Simulation summary

With DFT (PBE), we obtain for NbHfO₄ [Pc] an average distance from Nb to its 7 nearest neighbors of 2.120 Å.

Calculations on ZrW₂NbSi₄ [Pm] with r2SCAN meta-GGA yield an average distance from Nb to its 7 nearest neighbors of 2.659 Å.